Formula; Theory; Remark; ΔE_r (each adsorbed species calculated separately) [eV]
the reaction SiCl2(CH3)2* → SiCl(CH3)2* + Cl* on Ru(0001); RPBE//rev-vdW-DF2; not checked against measurements; -1.37